Computed values

crystal  space group  case  method  remark  result
Mo2C (molybdenum hemicarbide)  Pbcn  interstitial O atom (O(i)), under 1 bar of O2, if no compound forms  r²SCAN+rVV10 on rescaled r²SCAN geometries  not checked against measurements; the lowest interstitial has a host atom off its site, which may take a high barrier to reach; in the undisturbed crystal it would dissolve less, bind to vacancies more strongly and perhaps move faster  base-10 logarithm of the solid solubility of oxygen at 800 °C in atoms per matrix atom -2.4
V2AlC  P63/mmc  interstitial O, under 1 bar each of H2O and H2, if no compound forms  DFT-r2SCAN  not checked against measurements; beyond the dilute limit, so only a formal value  base-10 logarithm of the solid solubility of oxygen at 100 °C in atoms per matrix atom 11.1; base-10 logarithm of the solid solubility of oxygen at 400 °C in atoms per matrix atom 4.9; base-10 logarithm of the solid solubility of oxygen at 800 °C in atoms per matrix atom 2.2
ZrSi2 (zirconium disilicide)  Cmcm  interstitial O atom (O(i)), under 1 bar of O2, if no compound forms  DFT-r2SCAN  not checked against measurements; beyond the dilute limit, so only a formal value  base-10 logarithm of the solid solubility of oxygen at 100 °C in atoms per matrix atom 14.6; base-10 logarithm of the solid solubility of oxygen at 400 °C in atoms per matrix atom 5.9; base-10 logarithm of the solid solubility of oxygen at 800 °C in atoms per matrix atom 2.0